Calculated properties

crystal & symmetry & system & functional & result \\
\hline
T2-MgAl$_{2}$C$_{2}$ & - & external pressure of 8 GPa & r2SCAN & m$_{e}$* 0.35 mₑ \\
cubic CsSrCl$_{3}$ & Pm$\bar{3}$m & lattice fixed to that of CsCdCl$_{3}$ & r2SCAN & computed E$_{gap}$ 6.40 eV \\
CrB-type LaGa & Cmcm & - & PBEsol & mean density of states in a window of roughly ±0.2 eV centred on E$_{F}$ 0.941 states/eV per atom; mean Fermi velocity ⟨v$_{F}$⟩ 2.315 10⁵ m/s; unscreened plasma energy averaged over polarisation directions 2.590 eV; direction-averaged ρλ 25.17 10⁻¹⁶ Ω m² \\
cubic AgCuAl$_{2}$ & Fm$\bar{3}$m & - & PBEsol & mean density of states in a window of roughly ±0.2 eV centred on E$_{F}$ 0.386 states/eV per atom; mean Fermi velocity ⟨v$_{F}$⟩ 8.960 10⁵ m/s; unscreened plasma energy averaged over polarisation directions 7.603 eV; direction-averaged ρλ 8.469 10⁻¹⁶ Ω m² \\